DFT-r2SCAN gives an additional F atom in a-Ru80P20 (averaged over cells, 50% occupancy of the most stable site in equilibrium with ideal F2 gas) (remark: not checked against measurements; a most stable site has a host atom moved to another place, and a lower one may have been missed; a learned potential made the glass) a log₁₀(p/bar) of the gas at 25 °C of -20.6, a log₁₀(p/bar) of the gas at 100 °C of -14.8 and a log₁₀(p/bar) of the gas at 400 °C of -4.6.

PBEsol on rescaled r2SCAN geometries gives an additional F atom in a-WSi2 (averaged over cells, 50% occupancy of the most stable site in equilibrium with ideal F2 gas) (remark: not checked against measurements; a cell of the glass isn't fully settled; a most stable site has a host atom moved to another place, and a lower one may have been missed; a learned potential made the glass) a log₁₀(p/bar) of the gas at 25 °C of -76.2, a log₁₀(p/bar) of the gas at 100 °C of -59.2 and a log₁₀(p/bar) of the gas at 400 °C of -29.2.

DFT-r2SCAN predicts that an extra N atom in amorphous W64B20N16 (mean over cells, most stable site half filled in equilibrium with ideal N2 gas) (remark: not checked against measurements; a site's energy may be too low, if the glass itself settled; a most stable site has a host atom moved to another place, and a lower one may have been missed; a cell of the glass isn't fully settled; a learned potential made the glass) has a log₁₀(p/bar) of the gas at 25 °C of -29.9, a log₁₀(p/bar) of the gas at 100 °C of -22.1 and a log₁₀(p/bar) of the gas at 400 °C of -8.3.

DFT-r2SCAN gives an additional H atom in a-TaC (averaged over cells, 50% occupancy of the most stable site in equilibrium with ideal H2 gas) (remark: not checked against measurements; the glass itself settled at a site, which makes this unsure; a learned potential made the glass) a log₁₀(p/bar) of the gas at 25 °C of -7.4, a log₁₀(p/bar) of the gas at 100 °C of -4.5 and a log₁₀(p/bar) of the gas at 400 °C of 0.6.

DFT-r2SCAN predicts that an additional H atom in a-Ta50C25N25 (averaged over cells, 50% occupancy of the most stable site in equilibrium with ideal H2 gas) (remark: not checked against measurements; a cell of the glass isn't fully settled; a learned potential made the glass) has a log₁₀(p/bar) of the gas at 25 °C of -9.5, a log₁₀(p/bar) of the gas at 100 °C of -6.3 and a log₁₀(p/bar) of the gas at 400 °C of -0.4.

RPBE on rescaled r2SCAN geometries predicts that an additional N atom in a-Ir45Ta55 (averaged over cells, 50% occupancy of the most stable site in equilibrium with ideal N2 gas) (remark: not checked against measurements; a learned potential made the glass) has a log₁₀(p/bar) of the gas at 25 °C of -58.5, a log₁₀(p/bar) of the gas at 100 °C of -44.9 and a log₁₀(p/bar) of the gas at 400 °C of -20.9.

DFT-r2SCAN predicts that an additional F atom in a-Hf41Si11N48 (averaged over cells, 50% occupancy of the most stable site in equilibrium with ideal F2 gas) (remark: not checked against measurements; a most stable site has a host atom moved to another place, and a lower one may have been missed; a learned potential made the glass) has a log₁₀(p/bar) of the gas at 25 °C of -174.4, a log₁₀(p/bar) of the gas at 100 °C of -137.7 and a log₁₀(p/bar) of the gas at 400 °C of -72.8.